1. interstitial H near the interface of pseudomorphic Ge on Si(001), 5.8 Å into the Ge from interface 1, bonded to 2 Ge at charge +1, bonded to 1 Ge at charge -1: DFT-HSE06 (remark: one site in one model; a metastable level; a charge may be bound only by the small cell; this method missed its lab check) defect level (+1/0) above E_V of germanium 0.24 eV, depth of the (+1/0) transition level below the Ge conduction band edge 0.20 eV, defect level (+1/0) above E_V of silicon 1.20 eV, depth of the (+1/0) transition level below the Si conduction band edge -0.08 eV
2. α-cristobalite SiO2(101) with a single-silanol density of 4.9 nm⁻², band of the Zn-C stretch of CH2 bonded to C and Zn (mixed with the bend of OH bonded to Hf and Si; one mode per cell) at the reacting site after the step Hf-O-H* + ZnEt2 → Hf-O-ZnEt* + C2H6 (earlier: HfCl4 binds at O-H and loses Cl as HCl, then H2O replaces the grafted group's Cl with OH, releasing HCl (three times)), 1.6 nm² cell: r²SCAN+rVV10 (remark: the product may have lower forms) average length of the bonds undergoing the stretching vibration 1.921 Å, longitudinal Cartesian force constant between the bonded atoms 12.2 eV/Å²
3. gaseous SbCl3(OMe2), name: trichloro(dimethyl ether)antimony: ωB97X-D3(BJ) E_ZPE 2.328 eV
4. Al(C2H5)3I* dissociating to Al(C2H5)2I* + C2H5* on Al/Cu-terminated θ-CuAl2 (101): harmonic transition-state theory on RPBE//rev-vdW-DF2 (remark: the surface itself rearranges; the barrier may be too low, as DFT didn't follow the whole path) decadic logarithm of the forward rate coefficient in s⁻¹ at 200 °C 5.7, decadic logarithm of the forward rate coefficient in s⁻¹ at 300 °C 6.8, decadic logarithm of the forward rate coefficient in s⁻¹ at 400 °C 7.6
5. m-zirconia, (Nb_Zr + Ge_Zr) complex, charge 0, spin 1/2, about C1 symmetry, nucleus: Nb with 7 O at 1.94 to 2.30 Å, part of the defect, 3.88 Å from the atom with the most spin: DD-PBE0 on HSE06 geometries (remark: this charge is never the stable one) site spin magnetisation (Voronoi-cell integration) 0.015 electrons
6. hydrogen-free silicon oxycarbide glass with 9 atomic percent carbon (simulated as Si42C10O64), reaction Si-O + HBr → Si-Br + H-O of one molecule with one Si-O bond, at one 1.68 Å bond picked for a low transition state, with the attacked Si bonded to 3 O and 1 C, and the leaving O to 2 Si at an angle of 125° to the bond, before the molecule comes: r²SCAN+rVV10 (remark: the glass is a bond-switching model) partial charge of the attacked silicon from Bader analysis 3.14 e, Bader charge on the leaving O atom -1.61 e
7. amorphous In-Ga-Zn-O (In:Ga:Zn = 1:2:1), In atom (bonded to 5 O at 2.05 to 2.20 Å), defect-free, quenched sample 6: HSE06 on r²SCAN geometries (remark: such values missed their lab check, which had only other elements; a learned potential made the glass) ¹¹⁵In quadrupolar coupling constant C_Q 354 MHz
8. a free-standing (101) film of 8 cation layers cut from polar orthorhombic (Pca21) HfO2, polar axis c, with 1 × (O replaced by 2 Cl) on each face per 36 Å² cell: PBEsol on r²SCAN+rVV10 geometries (remark: not checked against measurements; it may have no barrier to the lower form; only metastable) vacuum level step across the film (positive-polarization side minus negative-polarization side) -1.86 eV
9. dimolybdenum carbide (space group Pbcn), Ca_Mo: DFT-r2SCAN Bader charge on Ca 1.20 e, local magnetic moment on Ca 0 μ_B, V_rel 7.3 Å3, closest Ca-C contact 2.27 Å, closest Ca-Mo contact 2.92 Å
10. ordered Hf0.5Zr0.5O2 (space group Pc), W_Hf, polar orthorhombic phase, Hf and Zr in alternate (001) planes, charge -2, spin 1, about C1 symmetry, nucleus: Zr with 7 O at 2.04 to 2.27 Å, 3.42 Å from the atom with the most spin: DD-PBE0 on HSE06 geometries (remark: this charge is never the stable one) site spin magnetisation (Voronoi-cell integration) 0.009 electrons
11. cubic scandium oxide (space group Ia-3), Ce_Sc, on the 8a site with 6 O neighbours at a mean 2.12 Å: DFT-HSE06 (remark: less sure for a partly filled d or f shell; the host's gap may be too narrow; not checked against measurements) (1+/0) charge transition level above the VBM 3.34 eV, (1+/0) charge transition level below the CBM 2.38 eV
12. AlN(10-10), with one OH on each top Al and one H on each top N, N atom (in C8H25HfN4; bonded to 2 C and Hf; one of 3 alike) of reacted Hf(NMe2)4 (split into C6H18HfN3 (on O) and C2H7N (with H from the slab, with no bond to the surface)), coverage 1.08 per nm²: HSE06 ΔSCF on r²SCAN+rVV10 geometries (remark: its lab check passed, but had no case like this; the surface is metastable, as it has a lower form; other products may be lower) binding energy E_b of the nitrogen 1s level with respect to the vacuum level of the surface without adsorbates (calibrated to one measured line) 401.70 eV, nitrogen 1s core-electron binding energy shift (ΔCEBE) from the same level in the substrate -0.19 eV
13. initially bare Al(111), then modified (added H: 29.0 per nm²), recoil ejection of Al from the surface, kick along the outward normal to the Al atom, which has 6 Al-H and 1 Al-Al bonds to the surface and lies 1.93 Å below the highest atom, 0.83 nm² cell at 0 K, one trajectory after a recoil of 6.317 eV, the departing fragment being the kicked atoms with any ligands that hung on them, less any that have broken away: r²SCAN molecular dynamics sphere-projected magnetic moment of the leaving fragment at 8.21 fs 0.00 μ_B, sphere-projected magnetic moment of the leaving fragment at 17.69 fs 0.00 μ_B, sphere-projected magnetic moment of the leaving fragment at 27.1 fs 0.00 μ_B, sphere-projected magnetic moment of the leaving fragment at 37.51 fs 0.00 μ_B, sphere-projected magnetic moment of the leaving fragment at 48.7 fs 0.00 μ_B, sphere-projected magnetic moment of the leaving fragment at 65.25 fs 0.00 μ_B
14. pre-reactive complex in the gas-phase insertion reaction of RhCl(PF3)2 with SiCl2 to give Rh(SiCl3)(PF3)2, singlet: PBE0-D3(BJ)//ωB97X-D3(BJ) (remark: not checked against measurements) H_rel (298 K, separated reactants as zero) -139.2 kJ mol⁻¹
15. RhCl3(ads) → RhCl2(ads) + Cl(ads) on Rh(111) at a NH precoverage of 7.9 nm⁻², 1.01 nm² cell: r²SCAN+rVV10//rev-vdW-DF2 (remark: the same calculation in rev-vdW-DF2 missed its lab check on clean surfaces' barriers; the layer rearranges into a higher form than its reference, and a lower one may exist; the slab's lower magnetic state isn't used; the clean surface's value is doubtful) change in apparent activation energy relative to the clean surface, both measured from the gas phase 1.37 eV
16. amorphous In-Zn oxide (In:Zn = 1:5), O atom (of a hydroxyl; neighbours Zn at 2.07 Å (which has 4 O), Zn at 2.10 Å (4 O), In at 2.20 Å (5 O); H at 0.982 Å; 0.98 Å from the defect) at interstitial H (charge -1; as a hydroxyl; nearest metals Zn at 2.3 Å, Zn at 2.3 Å, Zn at 2.6 Å, In at 2.6 Å and In at 2.6 Å): LAK on r²SCAN geometries (remark: such values missed their lab check; a learned potential made the glass; metals trap two of the electrons, and in HSE06 such forms are almost never as stable as charge +1) ¹⁷O QCC (C_Q) -5.67 MHz, EFG asymmetry parameter η 0.26
17. the reaction Mo(cyclo[C(CHCH3)CHCHCHCHCH])(PhEt)* → Mo(PhEt)* + cyclo[C(CHCH3)CHCHCHCHCH]* on Mo(111), PhEt: ethylbenzene: harmonic transition-state theory on optB88-vdW//rev-vdW-DF2 (remark: the same calculation in rev-vdW-DF2 missed its lab check on barriers; an adsorbate's ring lies on the surface, and has nearly left its metal; the barrier may be too low, as DFT didn't follow the whole path) decadic logarithm of the forward rate coefficient in s⁻¹ at 200 °C 8.2, decadic logarithm of the forward rate coefficient in s⁻¹ at 300 °C 9.0, decadic logarithm of the forward rate coefficient in s⁻¹ at 400 °C 9.5
18. lone Zn adatom on stepped Pd(111) at the B step (triangular microfacet): transition-state theory on PBEsol (remark: the same calculation in r2SCAN+rVV10 missed its lab check on barriers; the program warned about an electronic state) intralayer hop rate per path on the terrace, 25 °C 1.7e+10 s⁻¹, intralayer hop rate per path on the terrace, 100 °C 4.5e+10 s⁻¹
19. the reactant complex of the gas-phase ligand exchange RhH2Cl + SiH4 → RhH3 + SiH3Cl, singlet: PW6B95-D3(BJ)//ωB97X-D3(BJ) (remark: not checked against measurements) H_rel (298 K, separated reactants as zero) -130.0 kJ mol⁻¹
20. wurtzite GaN (space group P63mc), Mg on Ga's site next to a vacancy of Ga, net spin 3 μB at charge -1 and 2 μB at charge -2: DFT-HSE06 (remark: the spin is unsure; the pair isn't bound at some charges; the carrier moves to other atoms on the way, and a lower barrier may exist; such barriers missed their lab check, and real ones can be far lower) classical thermal barrier for hole capture from the 1D configuration-coordinate model, starting charge state -2 1.70 eV, Marcus barrier for hole capture in charge state -2 0.69 eV
21. amorphous Si28B6P4O75 (BPSG, 3 B : 2 P : 14 Si), reaction Si-O + HCl → Si-Cl + H-O of one molecule with one Si-O bond, at one 1.61 Å bond picked as typical, with the attacked Si bonded to 4 O, and the leaving O to 2 Si at an angle of 147° to the bond: r²SCAN+rVV10 (remark: this method missed its lab check on reaction energies; the glass is a bond-switching model) Gibbs free energy of reaction at 25 °C with each gas at 1 bar 1.75 eV, Gibbs free energy of reaction at 400 °C with each gas at 1 bar 2.33 eV, Gibbs free energy of reaction at 900 °C with each gas at 1 bar 3.06 eV
22. tungsten (space group Pm-3n), bound vacancy–helium pair, the lowest of the inequivalent W sites, He next to 14 W, including the vacancy's formation, He taken from He gas: DFT-r2SCAN (remark: not checked against measurements) energy of solution ΔE_sol (ZPE not included) 5.56 eV, solution energy E_sol including zero-point energy 5.64 eV
23. beta-Si3N4 (space group P63/m), Al on Si's site next to O on N's site, on the N site with 3 Si neighbours at a mean 1.73 Å, net spin 1 μB at charge -1 and 0 μB at charge -2: HISS (remark: one charge is never the lowest (negative U); the pair isn't bound at some charges; such barriers missed their lab check, and real ones can be far lower) classical barrier to electron trapping by the defect in charge state -1, from configuration-coordinate curves 0.02 eV, Marcus-theory energy barrier to electron capture, initial charge -1 0.03 eV, Marcus barrier for hole capture in charge state -2 2.16 eV
24. H adatom on Cp-covered Ru(10-15) (1.8 Cp nm⁻²), 1.69 nm² cell: rev-vdW-DF2 nearest surface Ru distance from adsorbate H 1.88 Å